Computed values

Formula	System	Functional	Remark	Result
Ru(0001)-p(2×2)-O (θ = 1/4, hcp sites)	Br atom (bonded to Si) of intact adsorbed SiBr4, θ = 0.99 nm⁻²	r2SCAN ΔSCF on r2SCAN+rVV10 geometries	its lab check passed, but had no case like this; at best metastable, as a reacted form is lower	Br 3d5/2 binding energy (referenced to the Fermi level, calibrated to one measured line) 69.38 eV
Ge(100)-(2×1) with every dimer capped by one OH and one H, the OH groups aligned on one side of the row	Br atom (no bond to the surface; accepting 2 H bonds from O) of reacted HBr (split into Br (with no bond to the surface) and H (on O)), θ = 0.78 nm⁻²	r2SCAN ΔSCF on r2SCAN+rVV10 geometries	its lab check passed, but had no case like this; other products may be lower	Br 3d5/2 binding energy (referenced to the vacuum level of the adsorbate-free surface, calibrated to one measured line) 72.41 eV
La$_2$O$_3$(0001) (hexagonal phase, clean surface)	Br atom (bonded to 2 La of the surface; accepting an H bond from O) of reacted HBr (split into Br (on La) and H (on O)), θ = 0.83 nm⁻²	r2SCAN ΔSCF on r2SCAN+rVV10 geometries	its lab check passed, but had no case like this; other products may be lower; a little less sure, as it converged slowly	Br 3d5/2 binding energy (referenced to the vacuum level of the adsorbate-free surface, calibrated to one measured line) 72.87 eV
clean monoclinic ZrO$_2$($\bar{1}$11) slab	Br atom (in Br3Si; bonded to Si; one of 2 alike) of reacted SiBr4 (split into Br3Si (on O and Zr) and Br (on Zr)), θ = 0.75 nm⁻²	HSE06 ΔSCF on r2SCAN+rVV10 geometries	its lab check passed, but had no case like this; other products may be lower	Br 3d5/2 binding energy (referenced to the vacuum level of the adsorbate-free surface, calibrated to one measured line) 75.79 eV
clean monoclinic HfO$_2$($\bar{1}$11) slab	Br atom (bonded to O of the surface) of reacted Br2 (split into Br (on Hf) and Br (on O)), θ = 0.76 nm⁻²	r2SCAN ΔSCF on r2SCAN+rVV10 geometries	its lab check passed, but had no case like this; other products may be lower; less sure, as electrons probably drifted into a level that the hole pulls down	Br 3d5/2 binding energy (referenced to the vacuum level of the adsorbate-free surface, calibrated to one measured line) 75.97 eV
bare NiSi (010) substrate (Pnma axes, b < a, c)	Br atom (bonded to Si of the surface) of reacted TiBr4 (split into Br3Ti (on Ni and Si) and Br (on Si)), θ = 0.89 nm⁻²	r2SCAN ΔSCF on r2SCAN+rVV10 geometries	its lab check passed, but had no case like this; the thin slab distorts; the surface is metastable, as it has a lower form; other products may be lower	Br 3d5/2 binding energy (referenced to the Fermi level, calibrated to one measured line) 68.85 eV
HfO$_2$/SiO$_2$/Si$_{0.75}$Ge$_{0.25}$(001) (channel strained to Si)	added Br atom (bonded to 1 Si at 2.23 Å; 1.5 Å into the amorphous SiO2 from the Si0.75Ge0.25/SiO2 interface at the channel's lower face) at a Si dangling bond (backed by two Ge and one O) with added Br (charge 0; 0.6 Å into the amorphous SiO2 from the Si0.75Ge0.25/SiO2 interface at the channel's lower face) in a stack	PBEsol ΔSCF on HSE06 geometries	atoms' shifts narrowly missed their lab check; one small model of the interface; the alloy is an ordered stand-in	Br 3d5/2 line position on the binding-energy scale (Si$_{0.75}$Ge$_{0.25}$ VBM at zero, calibrated to one measured line) 69.51 eV
Si(100)-(2×1), with one Br on each dimer atom	surface Br atom (bonded to Al of the adsorbate; 2.8 Å above the adsorbate-free surface's top heavy atom) beside reacted AlMe2Cl (split into CH3AlBrCl (with Br from the slab, with no bond to the surface) and CH3 (on Si)), coverage 0.85 per nm²	PBEsol ΔSCF on r2SCAN+rVV10 geometries	its lab check passed, but had no case like this; other products may be lower	Br 3d5/2 binding energy (referenced to the vacuum level of the adsorbate-free surface, calibrated to one measured line) 74.24 eV